{"compound": "Ca2LaNi", "space_group": "Amm2, no. 38", "method": "DFT (r2SCAN)", "interband contribution to ε_2 at 3 eV": 6.6, "interband contribution to ε_2 at 5 eV": 4.0}
{"compound": "Ni8AlAs2", "space_group": "Immm, no. 71", "method": "DFT (r2SCAN)", "interband contribution to ε_2 at 3 eV": 10, "interband contribution to ε_2 at 5 eV": 6.9}
{"compound": "Ba2Sr2Zn3Si5", "space_group": "P-6m2, no. 187", "method": "DFT (r2SCAN)", "interband contribution to ε_2 at 0.5 eV": 11, "interband contribution to ε_2 at 0.75 eV": 8.2, "interband contribution to ε_2 at 1 eV": 6.6, "interband contribution to ε_2 at 1.25 eV": 17, "interband contribution to ε_2 at 1.5 eV": 14, "interband contribution to ε_2 at 2 eV": 13}
{"compound": "Mn2CrO6", "space_group": "P-31m", "method": "r2SCAN+U", "interband contribution to ε_2 at 3 eV": 4.4, "interband contribution to ε_2 at 5 eV": 10}
{"compound": "CaScB12", "space_group": "P4/mmm", "method": "DFT (r2SCAN)", "interband contribution to ε_2 at 0.5 eV": 8.9, "interband contribution to ε_2 at 0.75 eV": 1.3, "interband contribution to ε_2 at 1 eV": 1.7, "interband contribution to ε_2 at 1.25 eV": 6.1, "interband contribution to ε_2 at 1.5 eV": 3.8, "interband contribution to ε_2 at 2 eV": 5.6}
{"compound": "Ca2In9Ga", "space_group": "P4/mmm", "method": "DFT (r2SCAN)", "interband contribution to ε_2 at 0.5 eV": 168, "interband contribution to ε_2 at 0.75 eV": 131, "interband contribution to ε_2 at 1 eV": 91, "interband contribution to ε_2 at 1.25 eV": 56, "interband contribution to ε_2 at 1.5 eV": 38, "interband contribution to ε_2 at 2 eV": 15}
{"compound": "AgGa3Al2", "space_group": "C2/m, no. 12", "method": "DFT (r2SCAN)", "interband contribution to ε_2 at 0.5 eV": 253, "interband contribution to ε_2 at 0.75 eV": 156, "interband contribution to ε_2 at 1 eV": 99, "interband contribution to ε_2 at 1.25 eV": 71, "interband contribution to ε_2 at 1.5 eV": 48, "interband contribution to ε_2 at 2 eV": 23}
{"compound": "Sc2Cu2Ga3", "space_group": "Cmcm", "method": "DFT (r2SCAN)", "interband contribution to ε_2 at 0.5 eV": 73, "interband contribution to ε_2 at 0.75 eV": 50, "interband contribution to ε_2 at 1 eV": 29, "interband contribution to ε_2 at 1.25 eV": 20, "interband contribution to ε_2 at 1.5 eV": 21, "interband contribution to ε_2 at 2 eV": 21}
{"compound": "Ni2ZnSi", "space_group": "P4/mmm, no. 123", "method": "DFT (r2SCAN)", "interband contribution to ε_2 at 3 eV": 11, "interband contribution to ε_2 at 5 eV": 8.0}
{"compound": "HfTiZn", "space_group": "I4mm, no. 107", "method": "DFT (r2SCAN)", "interband contribution to ε_2 at 0.5 eV": 23, "interband contribution to ε_2 at 0.75 eV": 19, "interband contribution to ε_2 at 1 eV": 26, "interband contribution to ε_2 at 1.25 eV": 22, "interband contribution to ε_2 at 1.5 eV": 28, "interband contribution to ε_2 at 2 eV": 29}
{"compound": "W5Mo7", "space_group": "P2/m, no. 10", "method": "DFT (r2SCAN)", "interband contribution to ε_2 at 3 eV": 24, "interband contribution to ε_2 at 5 eV": 27}
{"compound": "Ba2RhCu2", "space_group": "R-3m, no. 166", "method": "r2SCAN+rVV10", "interband contribution to ε_2 at 0.5 eV": 53, "interband contribution to ε_2 at 0.75 eV": 43, "interband contribution to ε_2 at 1 eV": 25, "interband contribution to ε_2 at 1.25 eV": 15, "interband contribution to ε_2 at 1.5 eV": 10, "interband contribution to ε_2 at 2 eV": 9.0}
{"compound": "ScNiRhCu", "space_group": "Pmmm, no. 47", "method": "DFT (r2SCAN)", "interband contribution to ε_2 at 3 eV": 16, "interband contribution to ε_2 at 5 eV": 7.8}
{"compound": "Y4In5", "space_group": "P63/mcm, no. 193", "method": "DFT (r2SCAN)", "interband contribution to ε_2 at 0.5 eV": 96, "interband contribution to ε_2 at 0.75 eV": 53, "interband contribution to ε_2 at 1 eV": 44, "interband contribution to ε_2 at 1.25 eV": 34, "interband contribution to ε_2 at 1.5 eV": 26, "interband contribution to ε_2 at 2 eV": 21}
{"compound": "YRu2IrB", "space_group": "P4/mmm, no. 123", "method": "DFT (r2SCAN)", "interband contribution to ε_2 at 0.5 eV": 24, "interband contribution to ε_2 at 0.75 eV": 32, "interband contribution to ε_2 at 1 eV": 23, "interband contribution to ε_2 at 1.25 eV": 18, "interband contribution to ε_2 at 1.5 eV": 16, "interband contribution to ε_2 at 2 eV": 12}
{"compound": "LaNi2Al", "space_group": "Pmma, no. 51", "method": "DFT (r2SCAN)", "interband contribution to ε_2 at 0.5 eV": 83, "interband contribution to ε_2 at 0.75 eV": 63, "interband contribution to ε_2 at 1 eV": 38, "interband contribution to ε_2 at 1.25 eV": 31, "interband contribution to ε_2 at 1.5 eV": 24, "interband contribution to ε_2 at 2 eV": 16}